Computed values

monoclinic SrAsSe₃ (space group P2₁/c, no. 14) by r2SCAN+rVV10 -> n(As 4s) per atom summed over filled states 1.5, mean energy of the filled arsenic 4s states measured from the valence band edge -11.99 eV, n(As 4p) per atom summed over filled states 3.0, n(Se 4p) per atom summed over filled states 4.7, mean energy of the filled selenium 4p states measured from the valence band edge -1.76 eV
monoclinic Sc₆P₅Cl (space group C2/m, no. 12) by r2SCAN meta-GGA -> n(Sc 3d) per atom summed over filled states 1.8, occupied Sc 3d band center relative to the Fermi level -3.19 eV, n(P 3p) per atom summed over filled states 4.1, occupied P 3p band center relative to the Fermi level -3.36 eV, n(Cl 3p) per atom summed over filled states 5.4, occupied Cl 3p band center relative to the Fermi level -7.18 eV
rhombohedral Cs₂Ti(IO₃)₆ (space group R-3, no. 148) by r2SCAN meta-GGA -> n(Cs 5p) per atom summed over filled states 6.0, mean energy of the filled cesium 5p states measured from the valence band edge -5.50 eV, n(Ti 3d) per atom summed over filled states 1.9, mean energy of the filled titanium 3d states measured from the valence band edge -3.55 eV, n(I 5p) per atom summed over filled states 2.2, mean energy of the filled iodine 5p states measured from the valence band edge -4.94 eV
monoclinic Au₆ZnGa₂ (space group C2/m, no. 12) by r2SCAN meta-GGA -> n(Ga 4p) per atom summed over filled states 2.3, occupied Ga 4p band center relative to the Fermi level -3.93 eV